{"formula": "vacancy on an outer site of S in free-standing monolayer TiS3", "xc": "dielectric-dependent range-separated hybrid r²SCAN", "q at E_F = E_VBM + E_g/2 [e]": 0.00, "sole thermodynamically stable charge [e]": 0.00}
{"formula": "a vacancy of S in free-standing monolayer WS2 (2H) under 2% biaxial compression", "xc": "HSE06 hybrid DFT", "q at E_F = E_VBM + E_g/2 [e]": 0.00, "most positive stable charge state [e]": 0.00, "lower end of the range of stable charges [e]": -1}
{"formula": "missing W atom in an unsupported single layer of 2H-WSe2 under an in-plane biaxial tensile strain of 2%", "xc": "dielectric-dependent range-separated hybrid r²SCAN", "q at E_F = E_VBM + E_g/2 [e]": 0.00, "most positive stable charge state [e]": 1, "lower end of the range of stable charges [e]": -2}
{"formula": "P_Te point defect in suspended monolayer 2H-WTe2", "xc": "dielectric-dependent range-separated hybrid r²SCAN", "q at E_F = E_VBM + E_g/2 [e]": -1, "most positive stable charge state [e]": 1, "lower end of the range of stable charges [e]": -1}
{"formula": "O on B's site beside Cl on N's site in free-standing monolayer h-BN", "xc": "r²SCAN+rVV10", "q at E_F = E_VBM + E_g/2 [e]": 0.00}
{"formula": "Br_Te in free-standing monolayer GaTe", "xc": "HSE06 hybrid DFT", "q at E_F = E_VBM + E_g/2 [e]": 1, "most positive stable charge state [e]": 1, "lower end of the range of stable charges [e]": -1}
{"formula": "Sn on Ge's site in free-standing monolayer GeS (puckered)", "xc": "r²SCAN+rVV10", "q at E_F = E_VBM + E_g/2 [e]": 0.00}
{"formula": "Sn on S's site in free-standing monolayer 2H-MoS2", "xc": "rev-vdW-DF2", "q at E_F = E_VBM + E_g/2 [e]": 0.00}